Relaxed structures from a DFT study of the reaction SiH2(NEt2)2 → SiH2(NEt2)* + NEt2* (dissociative adsorption) on bare β-Si3N4(0001)

They can include metastable forms, forms that only their symmetry keeps from distorting, and reference structures, such as a clean host or a free molecule. Many lattices were held, and may come from another functional. Learned potentials proposed many of the starting structures, and made any amorphous part.

A slab (8 C, 40 H, 62 N and 46 Si atoms), relaxed in r2SCAN+rVV10 with the first 60 atoms held:
156
Lattice="13.1581 0 0 -6.5791 11.3953 0 0 0 27.5" pbc="T T F"
H 10.907 0.976 6
H 6.859 1.361 6
H 1.971 1.461 6
H 4.328 4.775 6
H 0.28 5.159 6
H 8.55 5.26 6
H -2.251 8.573 6
H 6.859 8.958 6
H 1.971 9.058 6
H 4.546 1.866 6.36
H -0.657 2.727 6.36
H 9.268 3.005 6.359
H -2.033 5.664 6.36
H 5.922 6.525 6.36
H 2.69 6.803 6.359
H 4.546 9.463 6.36
H -0.657 10.323 6.36
H -3.89 10.602 6.359
N 8.772 0 7.197
Si 10.487 0.212 7.197
Si 7.731 1.378 7.197
Si 1.52 2.207 7.197
N -0.203 2.392 7.197
N 4.609 2.426 7.197
N 8.752 2.779 7.197
N 2.193 3.798 7.197
Si 3.908 4.011 7.197
Si 1.152 5.177 7.197
Si 8.099 6.006 7.197
N -1.97 6.225 7.197
N 6.376 6.19 7.197
N 2.173 6.577 7.197
N -4.386 7.597 7.197
Si -2.672 7.809 7.197
Si 7.731 8.975 7.197
Si 1.52 9.804 7.197
N -0.203 9.989 7.197
N 4.609 10.023 7.197
N -4.406 10.375 7.197
N 4.386 0 8.649
N 10.985 1.02 8.649
N 1.97 1.372 8.649
N 6.782 1.406 8.649
Si 5.059 1.591 8.649
Si -1.152 2.42 8.649
Si 9.251 3.586 8.649
N -2.193 3.798 8.649
N 4.406 4.818 8.649
N 0.203 5.205 8.649
N 8.549 5.171 8.649
Si -1.52 5.39 8.649
Si 5.427 6.218 8.649
Si 2.672 7.384 8.649
N 4.386 7.597 8.649
N -2.173 8.617 8.649
N 1.97 8.969 8.649
N 6.782 9.003 8.649
Si 5.059 9.188 8.649
Si -1.152 10.017 8.649
Si -3.908 11.183 8.649
Si 10.503 0.186 10.071
Si 7.743 1.402 10.069
Si 1.494 2.212 10.07
N -0.232 2.356 10.113
N 4.653 2.415 10.113
N 8.74 2.817 10.112
N 2.192 3.803 10.117
Si 3.929 3.986 10.092
Si 1.169 5.202 10.07
Si 8.07 6.003 10.088
N -1.925 6.212 10.118
N 6.352 6.168 10.106
N 2.154 6.623 10.111
N -4.381 7.595 10.123
Si -2.654 7.78 10.071
Si 7.75 9 10.069
Si 1.486 9.804 10.07
N -0.234 9.952 10.116
N 4.655 10.017 10.113
N -4.417 10.416 10.113
N 2.194 11.394 10.12
N 10.902 1.026 11.549
N 6.811 1.314 11.536
N 2.03 1.441 11.536
N 4.335 4.835 11.541
N 0.241 5.135 11.548
N -2.251 8.622 11.544
N 6.815 8.933 11.538
N 2.017 9.035 11.544
N 4.387 0 11.593
Si 5.068 1.591 11.645
Si -1.163 2.401 11.639
Si 9.254 3.608 11.624
N -2.189 3.793 11.594
N 8.584 5.227 11.569
Si -1.493 5.373 11.641
Si 5.406 6.212 11.611
Si 2.675 7.409 11.623
N 4.385 7.607 11.58
Si 5.087 9.178 11.63
Si -1.179 10.005 11.637
Si -3.907 11.214 11.634
Si 7.948 1.452 12.775
Si 1.356 2.381 12.774
Si 1.405 5.242 12.778
Si -2.72 7.566 12.78
Si -5.192 9.063 12.772
Si 1.322 9.952 12.783
Si 3.868 11.359 12.786
Si 3.976 3.873 12.925
Si 7.919 6.103 12.88
N -0.227 2.375 13.035
N 4.691 2.424 13.038
N 8.767 2.805 13.033
N -1.954 6.184 13.048
N 6.318 6.186 13.022
N 2.201 6.614 13.031
N 4.639 9.98 13.048
N -4.395 10.425 13.039
N -0.255 9.967 13.05
N 8.767 7.603 13.243
N 2.216 3.796 13.251
N 2.189 11.387 13.258
H 8.508 4.689 14.092
H 4.441 4.834 14.116
H 6.46 3.922 14.734
H 4.475 7.341 14.72
C 8.233 5.107 15.104
H 8.217 6.196 15.188
Si 4.521 5.978 15.254
H 2.387 7.579 15.453
H 3.828 3.059 15.638
C 6.901 4.485 15.562
H 9.122 4.771 15.647
H 1.145 6.407 15.824
N 5.939 5.459 16.038
H 1.679 4.249 16.247
N 3.112 5.761 16.178
C 2.099 6.82 16.184
H 7.113 3.75 16.351
C 3.565 3.319 16.667
C 2.622 4.507 16.756
H 3.065 2.445 17.093
H 4.49 3.483 17.22
H 7.354 6.461 17.22
C 6.293 6.174 17.266
H 5.737 7.12 17.295
H 1.142 8.239 17.493
C 1.908 7.46 17.552
H 2.363 4.677 17.81
H 2.839 7.92 17.895
H 1.588 6.736 18.305
H 6.527 4.431 18.548
C 6.022 5.401 18.55
H 4.951 5.23 18.675
H 6.383 5.964 19.415

A slab (8 C, 40 H, 62 N and 46 Si atoms), relaxed in r2SCAN+rVV10 with the first 60 atoms held:
156
Lattice="13.1581 0 0 -6.5791 11.3953 0 0 0 27.5" pbc="T T F"
H 10.907 0.976 6
H 6.859 1.361 6
H 1.971 1.461 6
H 4.328 4.775 6
H 0.28 5.159 6
H 8.55 5.26 6
H -2.251 8.573 6
H 6.859 8.958 6
H 1.971 9.058 6
H 4.546 1.866 6.36
H -0.657 2.727 6.36
H 9.268 3.005 6.359
H -2.033 5.664 6.36
H 5.922 6.525 6.36
H 2.69 6.803 6.359
H 4.546 9.463 6.36
H -0.657 10.323 6.36
H -3.89 10.602 6.359
N 8.772 0 7.197
Si 10.487 0.212 7.197
Si 7.731 1.378 7.197
Si 1.52 2.207 7.197
N -0.203 2.392 7.197
N 4.609 2.426 7.197
N 8.752 2.779 7.197
N 2.193 3.798 7.197
Si 3.908 4.011 7.197
Si 1.152 5.177 7.197
Si 8.099 6.006 7.197
N -1.97 6.225 7.197
N 6.376 6.19 7.197
N 2.173 6.577 7.197
N -4.386 7.597 7.197
Si -2.672 7.809 7.197
Si 7.731 8.975 7.197
Si 1.52 9.804 7.197
N -0.203 9.989 7.197
N 4.609 10.023 7.197
N -4.406 10.375 7.197
N 4.386 0 8.649
N 10.985 1.02 8.649
N 1.97 1.372 8.649
N 6.782 1.406 8.649
Si 5.059 1.591 8.649
Si -1.152 2.42 8.649
Si 9.251 3.586 8.649
N -2.193 3.798 8.649
N 4.406 4.818 8.649
N 0.203 5.205 8.649
N 8.549 5.171 8.649
Si -1.52 5.39 8.649
Si 5.427 6.218 8.649
Si 2.672 7.384 8.649
N 4.386 7.597 8.649
N -2.173 8.617 8.649
N 1.97 8.969 8.649
N 6.782 9.003 8.649
Si 5.059 9.188 8.649
Si -1.152 10.017 8.649
Si -3.908 11.183 8.649
N 8.773 0.001 10.113
Si 10.501 0.183 10.069
Si 7.739 1.4 10.071
Si 1.498 2.217 10.068
N -0.231 2.357 10.11
N 4.658 2.425 10.108
N 8.735 2.817 10.108
N 2.202 3.807 10.12
Si 3.939 3.995 10.142
Si 1.175 5.198 10.061
Si 8.075 6.003 10.082
N -1.936 6.214 10.107
N 6.35 6.156 10.129
N 2.164 6.621 10.108
N 8.772 7.594 10.119
Si -2.659 7.782 10.061
Si 7.747 9 10.07
Si 1.492 9.808 10.067
N -0.227 9.958 10.107
N 4.656 10.01 10.119
N -4.424 10.414 10.112
N 10.889 1.028 11.539
N 6.803 1.313 11.534
N 2.011 1.434 11.529
N 0.224 5.112 11.513
N 8.619 5.225 11.546
N -2.249 8.645 11.515
N 2.032 9.046 11.538
N 4.382 0 11.569
Si 5.052 1.597 11.636
Si -1.168 2.393 11.634
Si 9.26 3.588 11.618
N -2.189 3.792 11.596
N 4.336 4.822 11.647
Si -1.493 5.372 11.615
Si 5.39 6.191 11.617
Si 2.662 7.41 11.626
N 4.39 7.594 11.631
N 6.818 8.91 11.55
Si 5.086 9.18 11.645
Si -1.172 10.023 11.619
Si -3.907 11.22 11.628
Si 1.372 5.233 12.75
Si 7.933 1.454 12.78
Si 1.324 2.37 12.762
Si -2.673 7.602 12.759
Si -5.18 9.075 12.772
Si 1.321 9.95 12.782
Si 3.861 11.368 12.785
Si 8.061 6.092 12.885
N -0.257 2.333 13.041
N 4.646 2.403 13.008
N 8.772 2.797 13.024
N 6.413 6.125 13.016
N -1.919 6.214 13.013
N 2.1 6.64 12.999
N -0.26 9.962 13.036
N 4.649 9.998 13.049
N -4.386 10.436 13.043
Si 3.955 3.869 13.112
N 2.156 3.787 13.219
N -4.35 7.622 13.228
N 2.182 11.388 13.257
H 8.792 4.917 14.166
H 6.635 4.3 14.58
Si 5.964 5.628 14.74
H 3.041 6.232 14.843
N 4.28 4.524 14.863
H 5.091 6.824 14.938
H -3.301 6.134 15.036
H 6.165 2.288 15.119
C 9.329 5.194 15.142
H 3.659 2.501 15.179
H 10.056 4.376 15.177
H 2.28 4.792 15.513
C 3.205 5.378 15.495
C 4.295 3.227 15.69
N 7.189 6.13 15.892
H 6.608 8.116 15.864
C 5.611 2.558 16.017
H 8.332 7.884 16.129
C 8.269 5.211 16.217
H 7.881 4.201 16.353
C 7.337 7.49 16.393
H 5.373 1.64 16.563
H 3.802 3.475 16.627
H 6.238 3.178 16.661
C 3.53 5.865 16.898
H 4.442 6.461 16.912
H 8.744 5.501 17.164
H 2.709 6.509 17.227
H 3.629 5.068 17.638
C 7.122 7.633 17.896
H 6.116 7.31 18.176
H 7.244 8.677 18.2
H 7.838 7.036 18.466

A slab (8 C, 40 H, 62 N and 46 Si atoms), relaxed in r2SCAN+rVV10 with the first 60 atoms held:
156
Lattice="13.1581 0 0 -6.5791 11.3953 0 0 0 27.5" pbc="T T F"
H 10.907 0.976 6
H 6.859 1.361 6
H 1.971 1.461 6
H 4.328 4.775 6
H 0.28 5.159 6
H 8.55 5.26 6
H -2.251 8.573 6
H 6.859 8.958 6
H 1.971 9.058 6
H 4.546 1.866 6.36
H -0.657 2.727 6.36
H 9.268 3.005 6.359
H -2.033 5.664 6.36
H 5.922 6.525 6.36
H 2.69 6.803 6.359
H 4.546 9.463 6.36
H -0.657 10.323 6.36
H -3.89 10.602 6.359
N 8.772 0 7.197
Si 10.487 0.212 7.197
Si 7.731 1.378 7.197
Si 1.52 2.207 7.197
N -0.203 2.392 7.197
N 4.609 2.426 7.197
N 8.752 2.779 7.197
N 2.193 3.798 7.197
Si 3.908 4.011 7.197
Si 1.152 5.177 7.197
Si 8.099 6.006 7.197
N -1.97 6.225 7.197
N 6.376 6.19 7.197
N 2.173 6.577 7.197
N -4.386 7.597 7.197
Si -2.672 7.809 7.197
Si 7.731 8.975 7.197
Si 1.52 9.804 7.197
N -0.203 9.989 7.197
N 4.609 10.023 7.197
N -4.406 10.375 7.197
N 4.386 0 8.649
N 10.985 1.02 8.649
N 1.97 1.372 8.649
N 6.782 1.406 8.649
Si 5.059 1.591 8.649
Si -1.152 2.42 8.649
Si 9.251 3.586 8.649
N -2.193 3.798 8.649
N 4.406 4.818 8.649
N 0.203 5.205 8.649
N 8.549 5.171 8.649
Si -1.52 5.39 8.649
Si 5.427 6.218 8.649
Si 2.672 7.384 8.649
N 4.386 7.597 8.649
N -2.173 8.617 8.649
N 1.97 8.969 8.649
N 6.782 9.003 8.649
Si 5.059 9.188 8.649
Si -1.152 10.017 8.649
Si -3.908 11.183 8.649
N 8.774 0.005 10.12
Si 10.504 0.18 10.069
Si 7.736 1.403 10.067
Si 1.497 2.219 10.067
N -0.23 2.353 10.108
N 4.653 2.426 10.108
N 8.733 2.815 10.098
N 2.199 3.81 10.121
Si 3.935 3.997 10.13
Si 1.17 5.198 10.059
Si 8.083 5.986 10.122
N -1.94 6.212 10.103
N 2.169 6.614 10.104
N 8.774 7.585 10.108
Si -2.663 7.781 10.055
Si 7.749 8.987 10.063
Si 1.494 9.812 10.063
N -0.223 9.965 10.103
N 4.645 10 10.119
N -4.431 10.414 10.111
N 6.351 6.146 10.152
N 10.911 1.01 11.54
N 6.784 1.299 11.521
N 2.02 1.452 11.53
N 0.209 5.1 11.504
N -2.237 8.649 11.499
N 6.807 8.897 11.535
N 2.044 9.038 11.522
N 4.374 0.001 11.574
Si 5.039 1.597 11.637
Si -1.164 2.389 11.633
Si 9.261 3.584 11.605
N 10.971 3.783 11.59
N 4.327 4.826 11.63
N 8.609 5.208 11.6
Si -1.51 5.371 11.611
Si 2.663 7.401 11.617
Si 5.084 9.169 11.643
Si -1.173 10.025 11.611
Si -3.918 11.227 11.628
Si 5.414 6.17 11.657
N 4.4 7.574 11.667
Si 7.929 1.39 12.749
Si 1.347 5.239 12.74
Si -2.689 7.612 12.737
Si -5.175 9.087 12.732
Si 1.332 2.381 12.769
Si 1.325 9.91 12.779
Si 3.866 11.353 12.783
N -0.25 2.349 13.04
N 4.634 2.414 13.013
N 8.808 2.704 12.959
N -1.948 6.216 13.003
N 2.036 6.665 12.975
N -0.255 9.957 13.026
N -4.426 10.465 13.039
Si 3.944 3.887 13.068
N 6.428 5.997 13.098
Si 8.162 6.008 13.067
N -4.359 7.649 13.126
N 4.654 9.983 13.055
N 2.154 3.81 13.25
N 2.186 11.345 13.256
H -2.167 4.223 14.492
H 3.966 6.728 14.522
H 6.657 3.698 14.622
Si 6.27 5.116 14.624
N 4.417 4.676 14.713
H 8.733 3.435 14.762
N 8.377 5.491 14.782
H 2.607 5.729 14.94
H 4.307 2.612 15.166
C 3.654 5.901 15.164
C 9.019 4.282 15.372
H 7.889 7.444 15.43
C 10.531 4.303 15.476
H -3.551 7.09 15.475
C 4.177 3.547 15.713
C 8.618 6.672 15.686
H 6.19 5.933 15.84
H 3.123 3.627 15.998
H -2.236 5.204 15.957
H 10.845 3.437 16.067
H 8.562 4.15 16.359
C 3.714 6.317 16.627
H 6.088 3.218 16.714
H 3.108 7.225 16.7
C 5.06 3.494 16.955
H 4.711 6.56 16.993
C 8.514 6.395 17.178
H 3.259 5.579 17.29
H 5.077 4.413 17.537
H 7.573 5.915 17.454
H 4.658 2.703 17.595
H 9.337 5.784 17.551
H 8.56 7.36 17.69

A slab (8 C, 40 H, 62 N and 46 Si atoms), relaxed in r2SCAN+rVV10 with the first 60 atoms held:
156
Lattice="13.1581 0 0 -6.5791 11.3953 0 0 0 27.5" pbc="T T F"
H 10.907 0.976 6
H 6.859 1.361 6
H 1.971 1.461 6
H 4.328 4.775 6
H 0.28 5.159 6
H 8.55 5.26 6
H -2.251 8.573 6
H 6.859 8.958 6
H 1.971 9.058 6
H 4.546 1.866 6.36
H -0.657 2.727 6.36
H 9.268 3.005 6.359
H -2.033 5.664 6.36
H 5.922 6.525 6.36
H 2.69 6.803 6.359
H 4.546 9.463 6.36
H -0.657 10.323 6.36
H -3.89 10.602 6.359
N 8.772 0 7.197
Si 10.487 0.212 7.197
Si 7.731 1.378 7.197
Si 1.52 2.207 7.197
N -0.203 2.392 7.197
N 4.609 2.426 7.197
N 8.752 2.779 7.197
N 2.193 3.798 7.197
Si 3.908 4.011 7.197
Si 1.152 5.177 7.197
Si 8.099 6.006 7.197
N -1.97 6.225 7.197
N 6.376 6.19 7.197
N 2.173 6.577 7.197
N -4.386 7.597 7.197
Si -2.672 7.809 7.197
Si 7.731 8.975 7.197
Si 1.52 9.804 7.197
N -0.203 9.989 7.197
N 4.609 10.023 7.197
N -4.406 10.375 7.197
N 4.386 0 8.649
N 10.985 1.02 8.649
N 1.97 1.372 8.649
N 6.782 1.406 8.649
Si 5.059 1.591 8.649
Si -1.152 2.42 8.649
Si 9.251 3.586 8.649
N -2.193 3.798 8.649
N 4.406 4.818 8.649
N 0.203 5.205 8.649
N 8.549 5.171 8.649
Si -1.52 5.39 8.649
Si 5.427 6.218 8.649
Si 2.672 7.384 8.649
N 4.386 7.597 8.649
N -2.173 8.617 8.649
N 1.97 8.969 8.649
N 6.782 9.003 8.649
Si 5.059 9.188 8.649
Si -1.152 10.017 8.649
Si -3.908 11.183 8.649
Si 10.483 0.193 10.062
Si 7.742 1.391 10.069
Si 1.497 2.205 10.109
N -0.227 2.338 10.12
N 4.633 2.41 10.13
N 8.743 2.8 10.101
N 2.191 3.803 10.122
Si 3.9 4.004 10.09
Si 1.162 5.196 10.071
Si 8.119 5.992 10.126
N -1.912 6.211 10.117
N 6.405 6.258 10.071
N 2.169 6.613 10.112
N -4.351 7.587 10.125
Si -2.634 7.78 10.075
Si 7.754 8.96 10.054
Si 1.471 9.794 10.076
N -0.256 9.947 10.132
N 4.646 10.03 10.101
N -4.424 10.395 10.099
N 2.176 11.382 10.117
N 4.448 4.904 11.421
N 10.866 1.026 11.52
N 6.781 1.234 11.537
N 0.248 5.111 11.542
Si 5.396 6.353 11.492
N 6.776 8.837 11.501
N 1.997 9.017 11.544
N 2.049 1.428 11.566
Si 5.055 1.565 11.612
H 6.722 3.574 11.553
Si 9.29 3.575 11.615
N -2.153 3.768 11.623
N 8.633 5.198 11.599
Si -1.478 5.365 11.641
Si 2.651 7.394 11.644
N 4.363 7.672 11.609
N -2.283 8.633 11.559
Si 5.078 9.233 11.621
Si -3.962 11.184 11.612
N 4.352 0.006 11.696
Si -1.14 2.354 11.663
Si -1.189 9.99 11.667
Si 5.67 4.15 12.362
Si 1.454 5.197 12.739
Si 7.919 8.984 12.731
Si 7.966 1.353 12.752
Si -2.814 7.533 12.754
Si 1.324 9.905 12.809
Si 3.9 11.383 12.794
N 6.281 5.739 12.884
Si 1.345 2.118 12.988
N 4.842 2.711 12.994
N 8.804 2.688 12.966
N -1.945 6.216 13.015
N 2.176 6.601 13.033
N -4.499 10.375 12.979
N -0.276 2.106 13.068
Si 8.006 5.831 13.113
N -0.256 9.978 13.073
N 4.711 10.025 13.053
N 8.667 7.534 13.197
N 2.046 3.727 13.276
N 2.213 11.321 13.271
H 3.733 0.052 14.031
Si 3.503 3.177 13.998
H 10.252 4.429 14.237
N 2.559 1.724 14.576
N 8.317 5.104 14.617
C 3.408 0.534 14.944
H 4.019 4.038 15.076
C 9.587 4.545 15.089
H 5.355 1.461 15.185
H 6.448 5.801 15.244
H 0.968 2.882 15.366
H 9.41 3.533 15.474
H -3.819 11.213 15.453
H 6.545 3.307 15.612
H 0.859 1.159 15.663
C 1.547 2.01 15.676
C 7.327 5.319 15.678
C 4.648 0.865 15.767
H -2.698 6.406 15.779
H -1.428 11.316 15.993
C -2.867 5.389 16.142
C 6.897 4.026 16.358
H -1.888 4.949 16.357
H 7.721 6.018 16.43
H 4.455 1.383 16.705
H 7.715 3.558 16.91
C 2.089 2.229 17.075
H 2.838 3.024 17.111
H 6.083 4.22 17.064
H 9.738 5.444 17.084
H 2.512 1.323 17.507
H 1.251 2.535 17.707

A slab (8 C, 40 H, 62 N and 46 Si atoms), relaxed in r2SCAN+rVV10 with the first 60 atoms held:
156
Lattice="13.1581 0 0 -6.5791 11.3953 0 0 0 27.5" pbc="T T F"
H 10.907 0.976 6
H 6.859 1.361 6
H 1.971 1.461 6
H 4.328 4.775 6
H 0.28 5.159 6
H 8.55 5.26 6
H -2.251 8.573 6
H 6.859 8.958 6
H 1.971 9.058 6
H 4.546 1.866 6.36
H -0.657 2.727 6.36
H 9.269 3.005 6.359
H -2.033 5.664 6.36
H 5.922 6.525 6.36
H 2.689 6.803 6.359
H 4.546 9.463 6.36
H -0.657 10.323 6.36
H -3.89 10.602 6.359
N 8.772 0 7.197
Si 10.487 0.212 7.197
Si 7.731 1.379 7.197
Si 1.52 2.207 7.197
N -0.203 2.392 7.197
N 4.609 2.426 7.197
N 8.752 2.779 7.197
N 2.193 3.798 7.197
Si 3.908 4.011 7.197
Si 1.152 5.177 7.197
Si 8.099 6.006 7.197
N -1.97 6.225 7.197
N 6.376 6.191 7.197
N 2.173 6.577 7.197
N -4.386 7.597 7.197
Si -2.672 7.809 7.197
Si 7.731 8.975 7.197
Si 1.52 9.804 7.197
N -0.203 9.989 7.197
N 4.609 10.023 7.197
N -4.406 10.375 7.197
N 4.386 0 8.649
N 10.985 1.02 8.649
N 1.97 1.372 8.649
N 6.783 1.406 8.649
Si 5.059 1.591 8.649
Si -1.152 2.42 8.649
Si 9.251 3.586 8.649
N -2.193 3.799 8.649
N 4.406 4.818 8.649
N 0.203 5.205 8.649
N 8.549 5.171 8.649
Si -1.52 5.389 8.649
Si 5.427 6.218 8.649
Si 2.672 7.384 8.649
N 4.386 7.597 8.649
N -2.173 8.617 8.649
N 1.97 8.969 8.649
N 6.782 9.003 8.649
Si 5.059 9.188 8.649
Si -1.152 10.017 8.649
Si -3.908 11.183 8.649
N 8.773 -0.001 10.119
Si 10.5 0.189 10.069
Si 7.741 1.404 10.071
Si 1.501 2.217 10.068
N -0.229 2.36 10.109
N 4.656 2.422 10.109
N 8.738 2.819 10.114
N 2.202 3.81 10.124
Si 3.941 3.996 10.133
Si 1.172 5.2 10.064
Si 8.071 6.01 10.059
N -1.93 6.214 10.112
N 6.351 6.161 10.107
N 2.158 6.623 10.112
N 8.768 7.6 10.125
Si -2.658 7.782 10.069
Si 7.744 9.01 10.084
Si 1.489 9.805 10.069
N -0.229 9.956 10.109
N 4.654 10.018 10.111
N -4.418 10.416 10.113
N 10.895 1.035 11.542
N 6.803 1.318 11.532
N 2.028 1.436 11.526
N 0.231 5.126 11.527
N 8.628 5.241 11.52
N -2.243 8.63 11.531
N 2.017 9.036 11.545
Si 5.053 1.591 11.635
Si -1.161 2.402 11.636
Si 9.255 3.608 11.631
N -2.189 3.792 11.598
N 4.357 4.825 11.627
Si -1.495 5.373 11.631
Si 5.414 6.203 11.618
Si 2.668 7.406 11.626
N 4.389 7.601 11.588
N 6.817 8.95 11.566
Si 5.081 9.183 11.625
Si -1.175 10.013 11.625
Si -3.906 11.211 11.635
N -2.194 11.392 11.574
Si 7.979 6.208 12.735
Si 7.931 1.477 12.776
Si 1.352 2.375 12.759
Si 1.386 5.229 12.758
Si -2.675 7.585 12.781
Si 1.318 9.963 12.78
Si 3.848 11.375 12.777
Si -5.229 9.095 12.854
N -0.23 2.358 13.033
N 4.657 2.402 13.018
N 8.737 2.838 13.042
N -1.929 6.192 13.039
N 6.401 6.24 12.995
N 2.164 6.609 13.026
N -0.26 9.97 13.043
N 4.604 9.986 13.033
Si 3.991 3.884 13.072
N -4.402 10.454 13.053
N 2.194 3.794 13.225
N -4.343 7.628 13.248
N 8.754 0.012 13.255
H 4.424 7.252 13.949
H 6.374 8.658 14.238
H 6.487 4.669 14.569
H 5.839 3.061 14.786
N 4.402 4.594 14.84
H 3.185 1.958 15
C 5.808 4.078 15.178
Si 4.22 6.484 15.151
C 6.72 8.862 15.279
H 7.731 9.281 15.316
H 2.433 4.326 15.582
H 7.227 6.794 15.57
H 6.02 9.629 15.617
C 3.427 3.966 15.839
H 2.893 6.532 15.788
C 3.42 2.452 15.943
C 6.639 7.566 16.083
H 4.377 2.042 16.268
N 5.285 7.088 16.354
H 7.265 3.703 16.65
C 6.24 4.086 16.634
H 2.664 2.18 16.685
H 3.679 4.397 16.814
H 7.136 7.731 17.047
H 6.248 5.078 17.078
H 5.644 3.426 17.267
H 3.892 9.122 17.586
C 4.867 7.199 17.749
H 3.932 6.643 17.873
H 5.577 9.222 18.116
C 4.656 8.638 18.201
H 5.607 6.712 18.404
H 4.337 8.672 19.246

A slab (8 C, 40 H, 62 N and 46 Si atoms), relaxed in r2SCAN+rVV10 with the first 60 atoms held:
156
Lattice="13.1581 0 0 -6.5791 11.3953 0 0 0 27.5" pbc="T T F"
H 10.907 0.976 6
H 6.859 1.361 6
H 1.971 1.461 6
H 4.328 4.775 6
H 0.28 5.159 6
H 8.55 5.26 6
H -2.251 8.573 6
H 6.859 8.958 6
H 1.971 9.058 6
H 4.546 1.866 6.36
H -0.657 2.727 6.36
H 9.269 3.005 6.359
H -2.033 5.664 6.36
H 5.922 6.525 6.36
H 2.689 6.803 6.359
H 4.546 9.463 6.36
H -0.657 10.323 6.36
H -3.89 10.602 6.359
N 8.772 0 7.197
Si 10.487 0.212 7.197
Si 7.731 1.379 7.197
Si 1.52 2.207 7.197
N -0.203 2.392 7.197
N 4.609 2.426 7.197
N 8.752 2.779 7.197
N 2.193 3.798 7.197
Si 3.908 4.011 7.197
Si 1.152 5.177 7.197
Si 8.099 6.006 7.197
N -1.97 6.225 7.197
N 6.376 6.191 7.197
N 2.173 6.577 7.197
N -4.386 7.597 7.197
Si -2.672 7.809 7.197
Si 7.731 8.975 7.197
Si 1.52 9.804 7.197
N -0.203 9.989 7.197
N 4.609 10.023 7.197
N -4.406 10.375 7.197
N 4.386 0 8.649
N 10.985 1.02 8.649
N 1.97 1.372 8.649
N 6.783 1.406 8.649
Si 5.059 1.591 8.649
Si -1.152 2.42 8.649
Si 9.251 3.586 8.649
N -2.193 3.799 8.649
N 4.406 4.818 8.649
N 0.203 5.205 8.649
N 8.549 5.171 8.649
Si -1.52 5.389 8.649
Si 5.427 6.218 8.649
Si 2.672 7.384 8.649
N 4.386 7.597 8.649
N -2.173 8.617 8.649
N 1.97 8.969 8.649
N 6.782 9.003 8.649
Si 5.059 9.188 8.649
Si -1.152 10.017 8.649
Si -3.908 11.183 8.649
Si 10.497 0.182 10.065
Si 7.751 1.389 10.067
Si 1.487 2.208 10.07
N -0.233 2.363 10.113
N 4.652 2.416 10.113
N 8.737 2.817 10.109
N 2.197 3.8 10.126
Si 3.93 3.98 10.074
Si 1.169 5.202 10.061
Si 8.068 6.006 10.069
N -1.925 6.217 10.114
N 6.345 6.151 10.115
N 2.16 6.617 10.109
N 8.77 7.595 10.116
Si -2.656 7.786 10.069
Si 7.747 9.001 10.069
Si 1.49 9.78 10.138
N -0.23 9.949 10.108
N 4.656 10.012 10.112
N -4.424 10.415 10.11
N 2.198 11.38 10.124
N 10.903 1.037 11.527
N 6.814 1.327 11.528
N 2.013 1.426 11.536
N 0.225 5.098 11.523
N 8.603 5.243 11.543
N -2.266 8.641 11.531
N 6.819 8.924 11.545
N 4.382 0.002 11.568
Si 5.091 1.568 11.629
Si -1.181 2.409 11.63
Si 9.239 3.607 11.634
N 10.957 3.801 11.596
N 4.339 4.808 11.557
Si -1.502 5.376 11.632
Si 5.407 6.198 11.635
Si 2.666 7.407 11.626
N 4.389 7.592 11.596
N 1.999 9.011 11.638
Si 5.082 9.178 11.628
Si -1.154 10.018 11.629
Si -3.9 11.204 11.625
Si 1.387 5.18 12.74
Si 7.967 1.445 12.761
Si 1.322 2.315 12.792
Si 3.886 3.741 12.798
Si 7.918 6.167 12.783
Si -2.693 7.583 12.775
Si -5.189 9.069 12.781
Si 3.84 11.379 12.759
N -0.257 2.379 13.042
N 8.737 2.826 13.032
N -1.913 6.208 13.041
N 6.337 6.195 13.044
N 2.217 6.519 12.992
N -0.257 9.964 13.009
N 4.654 10.021 13.022
N -4.391 10.431 13.044
N 4.662 2.366 13.053
Si 1.358 9.809 13.081
N 8.772 0.007 13.228
N 2.201 3.742 13.261
N -4.373 7.602 13.256
H 3.937 7.798 14.098
H 0.937 7.219 14.653
H -0.269 8.481 14.666
H 6.581 0.234 14.946
N 1.711 9.16 14.878
H 4.894 5.593 15.026
C 0.623 8.117 15.177
Si 3.454 8.494 15.272
H 2.471 5.931 15.483
H 2.318 11.044 15.648
H 4.159 9.702 15.731
H 4.166 4.132 15.763
C 1.521 10.33 15.848
C 0.178 11.037 15.845
C 4.426 5.185 15.93
H -0.669 10.355 15.918
C 3.188 5.988 16.308
H -0.429 7.004 16.62
N 3.449 7.402 16.593
C 0.302 7.817 16.631
H 6.738 0.311 16.711
H 5.182 5.205 16.722
H 1.707 9.908 16.84
H 2.696 5.539 17.183
H 1.17 7.487 17.199
H -0.161 8.658 17.15
H 5.22 7.757 17.727
C 4.133 7.653 17.865
H 3.756 9.785 18.058
H 3.992 6.759 18.486
C 3.606 8.861 18.623
H 2.538 8.756 18.835
H 4.134 8.969 19.574
